Computed values

Crystal & System & Theory & Remark & Result \\
\hline
the reaction MoOI* → MoO* + I* on Mo/Si-terminated tetragonal MoSi2(110) & - & optB88-vdW//rev-vdW-DF2 & the same calculation in rev-vdW-DF2 missed its lab check; the saddle has no imaginary mode on a rigid slab & transition-state energy relative to the adsorbed reactant 1.49 eV \\
elementary step chain-C6* → 2 CCC* over Ir(211) & chain-C6: a chain of bare carbon atoms & optB88-vdW//rev-vdW-DF2 & the same calculation in rev-vdW-DF2 missed its lab check; a much lower path may exist & transition-state energy relative to the adsorbed reactant 1.82 eV \\
the reaction SiI3OC(CH3)(CHC(CH3)(O))* → acac* + SiI3* on Si-terminated PtSi(011) (axes b < a < c) & acac: acetylacetonate & rev-vdW-DF2 & this method missed its lab check; a lower, chelated state may have been missed; only an estimate, as no saddle converged & transition-state energy relative to the adsorbed reactant 1.13 eV \\
Mo(OH)(ads) → MoO(ads) + H(ads) on the Mo(110) surface & - & rev-vdW-DF2 & this method missed its lab check & transition-state energy relative to the adsorbed reactant 0.67 eV \\
CCHO(ads) → CCO(ads) + H(ads) on the Ru(10-11) surface & - & RPBE//rev-vdW-DF2 & - & transition-state energy relative to the adsorbed reactant 0.32 eV \\
the reaction TiCpCl2* → TiCl2* + (Cp)* on Al-terminated Al3Ti(110) & - & RPBE//rev-vdW-DF2 & DFT didn't follow the whole path; an earlier saddle may be higher & transition-state energy relative to the adsorbed reactant 1.27 eV \\
dissociation of adsorbed AlH(CH3)2 into adsorbed Al(CH3)2 and H on the Al/Ni-terminated NiAl(110) surface & - & r2SCAN+rVV10//rev-vdW-DF2 & the same calculation in rev-vdW-DF2 missed its lab check & transition-state energy relative to the adsorbed reactant 0.05 eV; transition-state energy relative to the gas-phase reactant -2.04 eV \\
Si3H8* dissociation to SiH3SiHSiH3* and H* on the Ni/Si-terminated NiSi(111) surface with 2.6 preadsorbed Si atoms per nm² & 1.16 nm² cell & rev-vdW-DF2 & this method missed its lab check on clean surfaces' barriers & transition-state energy relative to the adsorbed reactant 0.19 eV; reverse barrier height, Eb,rev, from products at infinite separation on the surface 1.03 eV; transition-state energy relative to the gas-phase reactant -0.33 eV \\
WCl5(ads) → WCl4(ads) + Cl(ads) on the W(110) surface & - & rev-vdW-DF2 & this method missed its lab check; it probably has a faster way to split & transition-state energy relative to the adsorbed reactant 0.10 eV; transition-state energy relative to the gas-phase reactant -5.59 eV \\
CH2C(N)CHO(ads) → CH2C(N)CO(ads) + H(ads) on the Cu(111) surface & - & optB88-vdW//rev-vdW-DF2 & the same calculation in rev-vdW-DF2 missed its lab check & transition-state energy relative to the adsorbed reactant 1.39 eV \\
surface reaction cyclo[CCCH2CHCHCHCHCH](ads) → cyclo[CCCH2CCHCHCHCH](ads) + H(ads) on IrAl(110) with mixed Al/Ir termination & - & r2SCAN+rVV10//rev-vdW-DF2 & the same calculation in rev-vdW-DF2 missed its lab check & transition-state energy relative to the adsorbed reactant 1.23 eV \\
reaction AlH2(iPr-amd)* → AlH(iPr-amd)* + H* on Al-terminated θ-CuAl2(001) & iPr-amd: N,N'-diisopropylacetamidinate & rev-vdW-DF2 & this method missed its lab check & transition-state energy relative to the adsorbed reactant 0.58 eV; transition-state energy relative to the gas-phase reactant -1.28 eV \\
reaction Rh(cyclo[CH2CH2CHCHCH2CHCHCH])(Cp)* → Rh(Cp)* + cyclo[CH2CH2CHCHCH2CHCHCH]* on Rh(211) & - & optB88-vdW//rev-vdW-DF2 & the same calculation in rev-vdW-DF2 missed its lab check; the barrier may be far too high, as the path may not begin at the reactant's lowest pose & transition-state energy relative to the adsorbed reactant 0.84 eV \\
splitting of chemisorbed AlH2F into adsorbed AlH2 and a fluorine adatom on Al-terminated RuAl(100) & - & r2SCAN+rVV10//rev-vdW-DF2 & the same calculation in rev-vdW-DF2 missed its lab check & transition-state energy relative to the adsorbed reactant 1.05 eV; transition-state energy relative to the gas-phase reactant -1.61 eV \\
the reaction SiClCH3* → SiCH3* + Cl* on Si-terminated C49-TiSi2(021) (axes a < c < b) & - & rev-vdW-DF2 & this method missed its lab check & transition-state energy relative to the adsorbed reactant 0.27 eV \\
CH3C(O)2CHC(CH3)O(ads) → CH3C(CH)O(ads) + CH3C(O)O(ads) on Ni(111) & - & r2SCAN+rVV10//rev-vdW-DF2 & the same calculation in rev-vdW-DF2 missed its lab check & transition-state energy relative to the adsorbed reactant 0.43 eV \\
TaN(10-11) surface reaction Ta(NH2)Cl* → Ta(NH)Cl* + H* (ε phase, N-terminated slab) & - & optB88-vdW//rev-vdW-DF2 & the same calculation in rev-vdW-DF2 missed its lab check & transition-state energy relative to the adsorbed reactant 0.90 eV \\
Ti(HBr)NBr3* dissociation into TiNBr3* and HBr* on the N/Ti-terminated TiN(100) surface & - & rev-vdW-DF2 & this method missed its lab check; freeing the products takes more than this barrier; only an estimate, as no saddle converged; a reactant or product has no intact minimum & transition-state energy relative to the adsorbed reactant 0.14 eV \\
the reaction Mo(HN(CH3)2)(N(CH3)2)N* → Mo(N(CH3)2)N* + HN(CH3)2* on Mo/N-terminated β-Mo2N(001) & - & rev-vdW-DF2 & this method missed its lab check & transition-state energy relative to the adsorbed reactant 1.07 eV \\
reaction NiCl* → Ni* + Cl* on Ni-terminated δ-Ni2Si(100) (axes b < a < c) & - & rev-vdW-DF2 & this method missed its lab check & transition-state energy relative to the adsorbed reactant 0.25 eV \\
the reaction CHNH* → CH* + NH* on Si-terminated NbSi2(10-12) & - & RPBE//rev-vdW-DF2 & - & transition-state energy relative to the adsorbed reactant 0.72 eV \\
dissociation of adsorbed SiFI3 into adsorbed SiFI2 and I on the Co/Si-terminated CoSi(100) surface & - & rev-vdW-DF2 & this method missed its lab check; the barrier may be too low, as DFT didn't follow the whole path & transition-state energy relative to the adsorbed reactant 0.13 eV; transition-state energy relative to the gas-phase reactant -2.71 eV \\
dissociation of adsorbed COOH into adsorbed CO2 and H on the Co/Si-terminated CoSi2(110) surface & - & r2SCAN+rVV10//rev-vdW-DF2 & the same calculation in rev-vdW-DF2 missed its lab check & transition-state energy relative to the adsorbed reactant 1.02 eV \\
surface step Ni(NO)(ads) → Ni(ads) + NO(ads) on NiSi2(111) with Si termination & - & rev-vdW-DF2 & this method missed its lab check & transition-state energy relative to the adsorbed reactant 0.53 eV \\
dissociation of adsorbed AlHCl into adsorbed AlH and Cl on the Al/Co-terminated CoAl(110) surface & - & rev-vdW-DF2 & this method missed its lab check & transition-state energy relative to the adsorbed reactant 0.99 eV \\